First-principles data

- intermetallic Zr3Ga2 [P4/mbm]: r²SCAN+SOC (remark: doubtful: it includes the strain energy of another functional's geometry) ΔE_f -0.62 eV/atom
- intermetallic Co3AgCu3 [I4mm]: PBEsol theoretical E_g 0.00 eV
- BaPb3 [R-3m], +2.25% uniaxial strain along [0001]: r2SCAN (remark: doubtful) strain energy 2.723 meV/atom
- Sc4Ag2TlAl [R-3m]: r2SCAN atomic volume 20.7 Å³ per atom